Calculated properties

When interstitial Be at the core of the 30° Shockley partial dislocation with Ga core atoms in gallium antimonide (space group F4̄3m, No. 216) (Burgers vector 1/6⟨112⟩, line along ⟨110⟩, glide plane (111), core structure: glide set, with its core atoms paired along the line, one defect per 17.3 Å of line) is calculated with r2SCAN, the nearest-neighbor distance of Be at the dislocation core, charge state 0 is 2.47 angstrom, the Löwdin atomic charge of Be at the dislocation core (defect charge state 0) is 1.30 e, the distance from the dislocation core center to the most stable site, q = 0 is 3.4 angstrom and the excess Voronoi volume of its most stable site in the clean dislocation core, for charge state 0 is 2.2 %.

When La on Zr's site next to Ti on Zr's site in monoclinic ZrO2 (space group P21/c) (charge 0, spin 1/2, about C1 symmetry, nucleus: O with 3 Zr at 2.06 to 2.14 Å, 2.68 Å from the atom with the most spin) is calculated with DD-PBE0 on HSE06 geometries (remark: a lower, rearranged state exists), the ¹⁷O isotropic hyperfine coupling constant is -5.51 MHz, the ¹⁷O dipolar hyperfine coupling T (A∥ = a_iso + 2T) is -4.77 MHz and the spin-up minus spin-down electron count in the atom's Voronoi cell is 0.026 electrons.

When a Zn atom (bonded to 4 O; 3.09 Å from the defect) at an O vacancy (charge 0; the missing O was bonded to 1 In and 2 Ga; nearest metals Ga at 1.6 Å, Ga at 1.6 Å, In at 2.9 Å, Ga at 3.1 Å and Zn at 3.1 Å) in amorphous indium gallium zinc oxide with an atomic ratio of In:Ga:Zn = 1:2:1 is calculated with r2SCAN (remark: not checked against measurements; a learned potential made the glass; with the core hole its sign may differ), the initial-state Zn 1s core-level shift (CLS) from the mean Zn binding energy in the defect-free film is 0.25 eV and the initial-state Zn 1s core-level binding energy shift relative to the same atom in the defect-free structure is -0.08 eV.

When the ring cyclo[C(CH₃)(SiCl₂)CHCHCHCH] going to MeCp plus SiCl₂, all adsorbed, on the Sc/Si-terminated ScSi(010) facet (axes c < a < b) is calculated with harmonic transition-state theory on optB88-vdW//rev-vdW-DF2 (remark: the same calculation in rev-vdW-DF2 missed its lab check on barriers; the path may rise further; the barrier may be far too high, as the path may not begin at the reactant's lowest pose; only an estimate, as no saddle converged; further bonds break past the saddle), the log10 of the forward rate constant in s⁻¹ at 200 °C is 9.8, the log10 of the forward rate constant in s⁻¹ at 300 °C is 10.3, the log10 of the forward rate constant in s⁻¹ at 400 °C is 10.7 and the base-10 logarithm of the per-site reverse rate constant in s⁻¹ at 300 °C and unit coverages is -3.8.